{"formula": "hydroxylated α-Al2O3(0001) surface with 15.3 bridging OH groups per nm²", "case": "Al atom (bonded to 3 H and N, and to O of the surface) of intact adsorbed AlH3(NMe3), coverage 0.73 per nm²", "xc": "HSE06 ΔSCF on r2SCAN+rVV10 geometries", "remark": "its lab check passed, but had no case like this", "binding energy offset of the aluminum 2p3/2 photoemission peak from the substrate's own peak [eV]": -0.08}
{"formula": "AlN(0001) with 3/4 ML of F (1 ML = one per top-layer Al atom)", "case": "surface Al atom (bonded to F and 3 N; 1.7 Å below the adsorbate-free surface's top heavy atom; one of 3 alike) beside intact adsorbed AlMe3, coverage 1.00 per nm²", "xc": "HSE06 ΔSCF on r2SCAN+rVV10 geometries", "remark": "its lab check passed, but had no case like this; the slab has an unscreened polarization field; the slab's own field lowers the top's lines by roughly 0.55 eV against the substrate's; a bond of the surface opens", "binding energy offset of the aluminum 2p3/2 photoemission peak from the substrate's own peak [eV]": -0.31}